According to DFT-HSE06, LaScSi (P4/nmm, no. 129) has an electronic density of states near the Fermi level (within about 0.2 eV) of 1.026 states/eV per atom. At the DFT-r2SCAN level, Al₅Ge (Cmmm, no. 65) shows an electronic density of states near the Fermi level (within about 0.2 eV) of 0.381 states/eV per atom, a direction-averaged Drude plasma frequency of 11.03 eV and a ρ_0λ averaged over transport directions of 5.946 10⁻¹⁶ Ω m². According to DFT-r2SCAN, MgV2Ga4 (I4/mmm) has an electronic density of states near the Fermi level (within about 0.2 eV) of 0.432 states/eV per atom. According to LDA+U, β1-Mg₃Nd has an electronic density of states near the Fermi level (within about 0.2 eV) of 1.722 states/eV per atom, a mean Fermi velocity ⟨v_F⟩ of 1.490 10⁵ m/s, a spin polarization near the Fermi level of 53.71 % and a maximum atom-resolved spin moment of 3.643 Bohr magnetons. Experiment gives it an ordered moment of 1.3 μB (DO3, for Nd, 2 K, neutron diffraction). At the DFT-HSE06 level, WMoSn (I4/mmm) (+1% biaxial strain in the (001) plane) shows an electronic density of states near the Fermi level (within about 0.2 eV) of 0.231 states/eV per atom, an energy relative to the unstrained structure of 4.180 meV atom⁻¹ and a mean biaxial stress (tension positive) of 3.668 GPa. At the DFT-r2SCAN level, ordered TaMo₀.₅W₂.₅ (P4̄m2, no. 115) shows an electronic density of states near the Fermi level (within about 0.2 eV) of 0.373 states/eV per atom. At the HSEsol level, TiMoN (Imma, no. 74) shows an electronic density of states near the Fermi level (within about 0.2 eV) of 0.442 states/eV per atom. At the DFT-HSE06 level, BaPt (R3̄m, no. 166) (remark: doubtful) shows an electronic density of states near the Fermi level (within about 0.2 eV) of 0.653 states/eV per atom and a mean Fermi velocity ⟨v_F⟩ of 2.501 10⁵ m/s. According to DFT-r2SCAN, Ca2PdNiZn (Imm2) (at 10 GPa) has an electronic density of states near the Fermi level (within about 0.2 eV) of 0.431 states/eV per atom. According to SCAN, L21 ZrPd₂Al (+2% biaxial strain in the (001) plane) has an electronic density of states near the Fermi level (within about 0.2 eV) of 0.621 states/eV per atom, a mean Fermi velocity ⟨v_F⟩ of 4.367 10⁵ m/s, an energy relative to the unstrained structure of 4.861 meV atom⁻¹ and a mean biaxial stress (tension positive) of 2.705 GPa. At the DFT-r2SCAN level, YRhAuCu (Pmmm) shows an electronic density of states near the Fermi level (within about 0.2 eV) of 0.119 states/eV per atom, a direction-averaged Drude plasma frequency of 3.484 eV and a ρ_0λ averaged over transport directions of 34.76 10⁻¹⁶ Ω m². At the rSCAN level, Sc₂ZnSb (Amm2, no. 38) (on the lattice of Y2ZnSb) shows an electronic density of states near the Fermi level (within about 0.2 eV) of 0.812 states/eV per atom and a mean Fermi velocity ⟨v_F⟩ of 3.021 10⁵ m/s. At the DFT-PBEsol level, NdNi₄Ag (F4̄3m, no. 216) (remark: doubtful) shows an electronic density of states near the Fermi level (within about 0.2 eV) of 1.810 states/eV per atom and a spin polarization near the Fermi level of 69.55 %. According to DFT-HSE06, Cr3N (P6322) (-1.5% biaxial strain in the (0001) plane) has an electronic density of states near the Fermi level (within about 0.2 eV) of 0.596 states/eV per atom, an energy relative to the unstrained structure of 6.926 meV atom⁻¹ and a mean biaxial stress (tension positive) of -8.450 GPa. According to DFT-PBEsol, TiCuZnAl (Pmmm) (on the lattice of TiAuZnAl) has an electronic density of states near the Fermi level (within about 0.2 eV) of 0.755 states/eV per atom and a mean Fermi velocity ⟨v_F⟩ of 3.465 10⁵ m/s. According to DFT-HSE06, Ni₂AgSn (Cmcm, no. 63) has an electronic density of states near the Fermi level (within about 0.2 eV) of 0.369 states/eV per atom. At the DFT-PBEsol level, Zr₄C₃N (Pm3̄m, no. 221) shows an electronic density of states near the Fermi level (within about 0.2 eV) of 0.206 states/eV per atom. At the DFT-PBEsol level, YAu₂Ga₂ (I4/mmm, no. 139) shows an electronic density of states near the Fermi level (within about 0.2 eV) of 0.447 states/eV per atom, a direction-averaged Drude plasma frequency of 5.927 eV, an ab-plane unscreened plasma frequency of 6.456 eV, a Drude plasma energy ħω_p along the c axis of 4.694 eV, a ρ_0λ averaged over transport directions of 11.35 10⁻¹⁶ Ω m² and an ab-plane ρ × λ of 9.678 10⁻¹⁶ Ω m². At the DFT-PBEsol level, MgCu4Sn (F-43m) (+2% biaxial strain in the (001) plane, other dimensions held) shows an electronic density of states near the Fermi level (within about 0.2 eV) of 0.158 states/eV per atom, an energy relative to the unstrained structure of 8.897 meV atom⁻¹ and a mean biaxial stress (tension positive) of 4.795 GPa. At the rev-vdW-DF2 level, Ta₂Pd (P4/nmm, no. 129) shows an electronic density of states near the Fermi level (within about 0.2 eV) of 0.810 states/eV per atom. According to DFT-HSE06, D022 WNi₃ has an electronic density of states near the Fermi level (within about 0.2 eV) of 0.512 states/eV per atom and a mean Fermi velocity ⟨v_F⟩ of 4.134 10⁵ m/s. According to DFT-r2SCAN, SnWMoSe6 (Cm) (on the lattice of SnWMoS6) has an electronic density of states near the Fermi level (within about 0.2 eV) of 0.201 states/eV per atom. At the DFT-PBEsol level, In2Te (Cmcm) (+1% biaxial strain in the (100) plane) shows an electronic density of states near the Fermi level (within about 0.2 eV) of 0.413 states/eV per atom, an energy relative to the unstrained structure of 0.854 meV atom⁻¹ and a mean biaxial stress (tension positive) of 0.535 GPa. According to TM, BaCdGa₃ (I4̄m2, no. 119) has an electronic density of states near the Fermi level (within about 0.2 eV) of 0.321 states/eV per atom.